Calculated properties

bare monoclinic HfO2(-111), one impact of a neutral 50 eV Ar atom, incident along the normal, aimed at a point 0.1 Å from the highest atom, which is O, on a line that passes 0.10 Å from O at the top and 1.82 Å from Hf 0.9 Å below the top, slab at 0 K, depths below the host's highest atom, negative above it by r2SCAN molecular dynamics (remark: one trajectory, not a mean) -> kinetic energy (KE) of the substrate atoms at a simulation time of 230.4 fs 21.39 eV, kinetic energy (KE) of the substrate atoms at a simulation time of 272.3 fs 16.87 eV
graphite(0001), one impact of a neutral 30 eV Ar atom, incident along the normal, on a line that passes 0.70 Å from C at the top and 0.72 Å from C at the top, slab at 0 K, depths below the host's highest atom, negative above it by r2SCAN molecular dynamics (remark: one trajectory, not a mean) -> kinetic energy (KE) of the substrate atoms at a simulation time of 1.1 fs 0.00 eV, kinetic energy (KE) of the substrate atoms at a simulation time of 6.5 fs 0.00 eV, kinetic energy (KE) of the substrate atoms at a simulation time of 12 fs 0.09 eV, kinetic energy (KE) of the substrate atoms at a simulation time of 18.1 fs 2.03 eV, kinetic energy (KE) of the substrate atoms at a simulation time of 21.2 fs 4.99 eV, kinetic energy (KE) of the substrate atoms at a simulation time of 38.4 fs 10.77 eV
adsorbate-free Si0.5Ge0.5(100) with p(2×2) dimer buckling, one impact of a neutral 25 eV Ar atom, incident along the normal, aimed at a point 0.1 Å from the highest Si atom, on a line that passes 0.10 Å from Si 0.9 Å below the top and 1.97 Å from Ge 3.1 Å below the top, slab at 0 K, depths below the host's highest atom, negative above it by r2SCAN molecular dynamics (remark: one trajectory, not a mean) -> kinetic energy (KE) of the substrate atoms at a simulation time of 275.6 fs 6.27 eV, kinetic energy (KE) of the substrate atoms at a simulation time of 443.5 fs 3.68 eV
initially clean buckled-dimer Si(100)-p(2×2) with 13.5 F atoms added per nm², one impact of a neutral 25 eV Ar atom, incident along the normal, aimed at a point 0.1 Å from the middle of the widest gap between the top atoms, on a line that passes 1.44 Å from F 0.5 Å below the top and 0.89 Å from Si 3.5 Å below the top, slab at 0 K, depths below the host's highest atom, negative above it by r2SCAN molecular dynamics (remark: one trajectory, not a mean) -> kinetic energy (KE) of the substrate atoms at a simulation time of 1.2 fs 0.00 eV, kinetic energy (KE) of the substrate atoms at a simulation time of 7.1 fs 0.00 eV, kinetic energy (KE) of the substrate atoms at a simulation time of 13 fs 0.00 eV, kinetic energy (KE) of the substrate atoms at a simulation time of 19 fs 0.04 eV, kinetic energy (KE) of the substrate atoms at a simulation time of 25.2 fs 0.78 eV, kinetic energy (KE) of the substrate atoms at a simulation time of 31.9 fs 2.89 eV
clean W(110), one impact of a neutral 25 eV Ar atom, incident along the normal, on a line that passes 1.57 Å from W at the top and 1.69 Å from W at the top, slab at 0 K, depths below the host's highest atom, negative above it by r2SCAN molecular dynamics (remark: one trajectory, not a mean) -> kinetic energy (KE) of the substrate atoms at a simulation time of 1.2 fs 0.00 eV, kinetic energy (KE) of the substrate atoms at a simulation time of 7.1 fs 0.00 eV, kinetic energy (KE) of the substrate atoms at a simulation time of 13 fs 0.00 eV, kinetic energy (KE) of the substrate atoms at a simulation time of 19.1 fs 0.01 eV, kinetic energy (KE) of the substrate atoms at a simulation time of 25.4 fs 0.05 eV, kinetic energy (KE) of the substrate atoms at a simulation time of 33 fs 0.95 eV
rearranged form of amorphous SiO2 with F, one impact of a neutral 25 eV Ar atom, incident along the normal, on a line that passes 0.81 Å from F at the top and 1.47 Å from Si 1.3 Å below the top, slab at 0 K, depths below the host's highest atom, negative above it by r2SCAN molecular dynamics (remark: the total energy wasn't well conserved; one trajectory, not a mean; a learned potential made the glass) -> kinetic energy (KE) of the substrate atoms at a simulation time of 37.2 fs 10.20 eV, kinetic energy (KE) of the substrate atoms at a simulation time of 47.2 fs 9.08 eV, kinetic energy (KE) of the substrate atoms at a simulation time of 98.4 fs 7.75 eV, kinetic energy (KE) of the substrate atoms at a simulation time of 235.2 fs 9.41 eV, kinetic energy (KE) of the substrate atoms at a simulation time of 352 fs 5.82 eV, kinetic energy (KE) of the substrate atoms at a simulation time of 522.2 fs 4.09 eV
clean Pt(111), one impact of a neutral 4 eV Xe atom, incident at 45° from the normal, on a line that passes 1.08 Å from Pt at the top and 1.87 Å from Pt at the top, slab at 0 K, depths below the host's highest atom, negative above it by r2SCAN molecular dynamics (remark: one trajectory, not a mean) -> kinetic energy (KE) of the substrate atoms at a simulation time of 1.3 fs 0.00 eV, kinetic energy (KE) of the substrate atoms at a simulation time of 27.2 fs 0.00 eV, kinetic energy (KE) of the substrate atoms at a simulation time of 53.6 fs 0.00 eV, kinetic energy (KE) of the substrate atoms at a simulation time of 80.1 fs 0.00 eV, kinetic energy (KE) of the substrate atoms at a simulation time of 107.4 fs 0.02 eV, kinetic energy (KE) of the substrate atoms at a simulation time of 137.1 fs 0.20 eV
clean Ru(0001), one impact of a neutral 25 eV Ar atom, incident along the normal, aimed at a point 0.1 Å from the middle of the widest gap between the top atoms, on a line that passes 1.46 Å from Ru at the top and 1.58 Å from Ru at the top, slab at 0 K, depths below the host's highest atom, negative above it by r2SCAN molecular dynamics (remark: one trajectory, not a mean) -> kinetic energy (KE) of the substrate atoms at a simulation time of 177.2 fs 5.91 eV
monolayer MoS2, one impact of a neutral 25 eV H atom, incident along the normal, aimed at a point 0.1 Å from the highest Mo atom, on a line that passes 1.77 Å from S at the top and 1.80 Å from S at the top, slab at 0 K, depths below the host's highest atom, negative above it by r2SCAN molecular dynamics (remark: one trajectory, not a mean) -> kinetic energy (KE) of the substrate atoms at a simulation time of 5.2 fs 0.30 eV, kinetic energy (KE) of the substrate atoms at a simulation time of 6.3 fs 0.99 eV, kinetic energy (KE) of the substrate atoms at a simulation time of 7.3 fs 1.03 eV, kinetic energy (KE) of the substrate atoms at a simulation time of 8.2 fs 1.03 eV, kinetic energy (KE) of the substrate atoms at a simulation time of 10 fs 0.99 eV, kinetic energy (KE) of the substrate atoms at a simulation time of 11 fs 0.96 eV
clean Mo(110), one impact of a neutral 5 eV H atom, incident along the normal, on a line that passes 0.87 Å from Mo at the top and 0.84 Å from Mo 2.1 Å below the top, slab at 0 K, depths below the host's highest atom, negative above it by r2SCAN molecular dynamics (remark: the total energy wasn't well conserved; one trajectory, not a mean; leaves out the loss to the electrons, which may be larger) -> kinetic energy (KE) of the substrate atoms at a simulation time of 9.5 fs 0.09 eV, kinetic energy (KE) of the substrate atoms at a simulation time of 11.5 fs 0.13 eV, kinetic energy (KE) of the substrate atoms at a simulation time of 17.2 fs 0.27 eV, kinetic energy (KE) of the substrate atoms at a simulation time of 22.3 fs 0.26 eV, kinetic energy (KE) of the substrate atoms at a simulation time of 28 fs 0.24 eV, kinetic energy (KE) of the substrate atoms at a simulation time of 34.1 fs 0.21 eV
rearranged a-Si3N4 + F + NH system, one impact of a neutral 50 eV Ar atom, incident along the normal, on a line that passes 1.77 Å from H 0.7 Å above the top and 1.30 Å from N at the top, slab at 0 K, depths below the host's highest atom, negative above it by r2SCAN molecular dynamics (remark: the total energy wasn't well conserved; one trajectory, not a mean; a learned potential made the glass) -> kinetic energy (KE) of the substrate atoms at a simulation time of 25 fs 13.56 eV, kinetic energy (KE) of the substrate atoms at a simulation time of 33.1 fs 22.40 eV, kinetic energy (KE) of the substrate atoms at a simulation time of 58.3 fs 16.17 eV, kinetic energy (KE) of the substrate atoms at a simulation time of 100.8 fs 16.75 eV, kinetic energy (KE) of the substrate atoms at a simulation time of 157.3 fs 15.98 eV, kinetic energy (KE) of the substrate atoms at a simulation time of 190.2 fs 15.35 eV
bare Cu(111), one impact of a neutral 15 eV Ar atom, incident along the normal, aimed at a point 0.1 Å from the middle of the widest gap between the top atoms, on a line that passes 1.36 Å from Cu at the top and 1.47 Å from Cu at the top, slab at 0 K, depths below the host's highest atom, negative above it by r2SCAN molecular dynamics (remark: one trajectory, not a mean) -> kinetic energy (KE) of the substrate atoms at a simulation time of 1.3 fs 0.00 eV, kinetic energy (KE) of the substrate atoms at a simulation time of 8.9 fs 0.00 eV, kinetic energy (KE) of the substrate atoms at a simulation time of 16.6 fs 0.00 eV, kinetic energy (KE) of the substrate atoms at a simulation time of 24.5 fs 0.02 eV, kinetic energy (KE) of the substrate atoms at a simulation time of 33.3 fs 0.42 eV, kinetic energy (KE) of the substrate atoms at a simulation time of 37.8 fs 1.54 eV